With HSE06 (partly with r2SCAN force constants) + T-matrix and Boltzmann transport, we obtain for Au replacing C in 4H-SiC (P6_3mc) (4H phase, 1×10²⁰ cm⁻³ defects on C h sites, charge state +1, at 300 K, within the RTA, without free-carrier scattering) (remark: the same calculation in r2SCAN missed its lab check on dopants that give free carriers; the defect's scattering is probably a little low; from a small supercell, whose images affect the defect strongly) a frequency below which phonons carry 50% of the heat of 6.4 THz and a phonon mean free path ℓ at which the normalised accumulated κ is 50% of 64 nm.
With r2SCAN + T-matrix and Boltzmann transport, we obtain for Pt replacing Zn in ZnInGaO4 (R3m) (ordered structure, charge state +2, 2 unpaired electrons, phonon-carrier scattering neglected, defect concentration 1×10²⁰ cm⁻³, T = 300 K, RTA) (remark: this method missed its lab check on dopants that give free carriers; the defect's scattering is probably a little low; leaves out scattering by the defect's spin or reorientation; the real, disordered material conducts heat much less well) a frequency below which phonons carry 50% of the heat of 1.9 THz and a phonon mean free path ℓ at which the normalised accumulated κ is 50% of 73 nm.